Simulation summary

α-cristobalite SiO2(101) surface with 4.9 single silanol groups per nm², band of the twist of CH2 bonded to C and N (mixed with the rock of CH3 bonded to C; one mode per cell) at the reacting site after the step O-SiMe3* + SiH2(NEt2)2 → O-SiH2(NEt2)* + SiMe3(NEt2) (earlier: SiMe3(NMe2) binds at O-H and loses NMe2 as HNMe2), 1.6 nm² surface cell by r²SCAN+rVV10 (remark: such values missed their lab check in r2SCAN+rVV10; the product may have lower forms) => wave number (harmonic) 1322 1/cm, harmonic freq. (deuterated, H → D) 992 1/cm
GaAs(110) + 1.5 F/nm² (adsorbed on the bare surface), reaction 1/2 F2(g) → F(surface), 1.35 nm² supercell by r²SCAN+rVV10 (remark: this method missed its lab check on metals; a rebuilt layer, which a real surface needn't reach) => mean energy change of the reaction on going from zero to this coverage -3.26 eV